RuMgScH6 (F-43m, #216) | r2SCAN | energy above competing phases 47 meV/atom | states at Fermi level 0.32 per eV per atom
Li2O2 (C2/m) | r2SCAN | energy above competing phases 22 meV/atom
GdB3O6 (Cc, #9) | r2SCAN | energy above competing phases 105 meV/atom
CuSi2BP4 (I-42m, #121) | HSE06+D3 | energy above competing phases 34 meV/atom
AlHgSbTe (Pmm2, #25) | r2SCAN | energy above competing phases 68 meV/atom
TiP2O7 (Pc, #7) | r2SCAN+rVV10 | energy above competing phases 124 meV/atom
InTlSe2 (R3m, #160) | HSE06+D3 | energy above competing phases 14 meV/atom
Ta5TmB12 (Pmmm, #47) | r2SCAN | energy above competing phases 54 meV/atom
AuLiGe2Cl6 (R-3, #148) | r2SCAN (remark: with spin-orbit coupling) | energy above competing phases 46 meV/atom
HfB2O5 (P21, #4) | r2SCAN | energy above competing phases 52 meV/atom
CaB2C14 (Cmm2, #35) | r2SCAN | energy above competing phases 45 meV/atom
Be4GeTe5 (P3m1) | r2SCAN+rVV10 | energy above competing phases 48 meV/atom
Mn3TaO8 (P1) | HSE06 | energy above competing phases 46 meV/atom
Y3C2Cl (P-3m1, #164) | HSE06 | energy above competing phases -50 meV/atom
AlSi8As (R3m, #160) | r2SCAN+rVV10 | energy above competing phases 46 meV/atom
Ta2MgO4 (Pnnm, #58) | r2SCAN (remark: with spin-orbit coupling) | energy above competing phases 53 meV/atom
AuCu2AgDy4Sr4Te6Se6 (Pm, #6) | r2SCAN+rVV10 | energy above competing phases 10 meV/atom
VPt2O6 (C2/m, #12) | r2SCAN+U | energy above competing phases 35 meV/atom
Cd5Hg3As4Br4 (P2/m, #10) | r2SCAN+rVV10 | energy above competing phases 26 meV/atom
Hf3Al8N12 (P31m, #157) | r2SCAN | energy above competing phases 134 meV/atom
CuAgAsP3 (P21/c) | r2SCAN+rVV10 | energy above competing phases 50 meV/atom | cohesive energy 3.55 eV/atom
RbLaIn4I8 (I-4) | r2SCAN+rVV10 | energy above competing phases 45 meV/atom
MgYbSr2Si2O8 (P21/c, #14) | r2SCAN (remark: with spin-orbit coupling) | energy above competing phases 41 meV/atom
Nb4Ti4C5N3 (R-3m, #166) | r2SCAN | energy above competing phases 31 meV/atom | states at Fermi level 0.34 per eV per atom